Calculated properties

r2SCAN run on Pb2HfO6 (Pbcn) finished: energy above competing phases = 27 meV/atom, cohesive energy = 5.11 eV/atom
r2SCAN run on RaGeO₃ (R3̄m) finished: bulk modulus = 122 GPa
r2SCAN+U run on Ca₈Ti₇H₄O₂₀ (P1) finished: density = 3.59 g/cm³, energy above competing phases = 51 meV/atom
r2SCAN+rVV10 run on CsCdInS3 (C2/c) finished: shear modulus = 13 GPa, Young's modulus = 34 GPa
r2SCAN+rVV10 run on Lu2Y5N6F2 (R-3m) finished: bulk modulus = 143 GPa
r2SCAN run on Ga8C3N4 (R-3m) finished: volume = 12 Å³/atom
r2SCAN, against HSE06's band edges run on Tm₃GaO₆ (Cmc2₁), Ruᵢ (remark: 4f levels left out) finished: defect's donor level, below the conduction-band bottom = 2.00 eV, defect's acceptor level, above the valence-band top = 5.06 eV, defect's deepest level, from the nearer band edge = 2.53 eV
r2SCAN+rVV10 run on Li₃Ca₂AlAs₂Se₂(001) surface (P2/m) finished: surface energy = 0.4 J/m2
r2SCAN run on LiAgScInO₄ (P2₁/m) finished: calculated band gap = 2.3 eV
r2SCAN run on Hf3TaWSi3N (P-31m) finished: volume = 15 Å³/atom
r2SCAN run on Ti6Sn3N4 (P-6m2) finished: density = 6.56 g/cm³, cohesive energy = 5.64 eV/atom, states at Fermi level = 0.626 per eV per atom
r2SCAN run on CsZr₄In₂Ga₂ (Cmmm) finished: density = 6.24 g/cm³, cohesive energy = 4.16 eV/atom, states at Fermi level = 0.548 per eV per atom
HSE06+D3 run on BSe (P63mc) finished: magnetic moment = 0.0 μB/atom
r2SCAN run on AuReN₂ (R3̄m) finished: magnetic moment = 0.0 μB/atom
HSE06 run on AgCd₂InS₄ (Cmmm) finished: calculated least direct gap = 0.78 eV, calculated band gap with spin-orbit coupling = 0.77 eV
r2SCAN run on Rb₃BO₃ (P2₁/c) finished: shear modulus = 12 GPa, Young's modulus = 33 GPa